formula & space group & theory & result \\
\hline
tetragonal LuAgCd2Te4 & I-42m, no. 121 & r2SCAN+rVV10 & density 6.02 g/cm³; energy above competing phases 120 meV/atom; cohesive energy 3.17 eV/atom \\
cubic CsRbHfF6 & F-43m, no. 216 & DFT (r2SCAN) & density 4.59 g/cm³; energy above competing phases 47 meV/atom; cohesive energy 5.11 eV/atom \\
monoclinic MgZnSbN3 & Cm, no. 8 & DFT (r2SCAN) & density 5.32 g/cm³; energy above competing phases 67 meV/atom; cohesive energy 3.56 eV/atom \\
trigonal CsLaAg2Hg2 & P-3m1, no. 164 & DFT (r2SCAN) & density 7.67 g/cm³; energy above competing phases 41 meV/atom; cohesive energy 2.16 eV/atom; states at Fermi level 0.75 per eV per atom \\
tetragonal Tc2BeSi2 & I4/mmm, no. 139 & DFT (r2SCAN) & density 7.08 g/cm³; energy above competing phases 154 meV/atom; cohesive energy 5.50 eV/atom; states at Fermi level 0.79 per eV per atom \\
tetragonal RhTeBr & P4_2/mmc, no. 131 & DFT (r2SCAN) & density 6.41 g/cm³; energy above competing phases 59 meV/atom; cohesive energy 3.51 eV/atom; states at Fermi level 0.15 per eV per atom \\
Lu3Ta2N5 & R-3m & DFT (r2SCAN) & density 13.42 g/cm³; energy above competing phases 17 meV/atom; cohesive energy 7.06 eV/atom; states at Fermi level 0.02 per eV per atom \\
ZrNiGe & Pnma & hybrid DFT (HSE06) & density 7.97 g/cm³ \\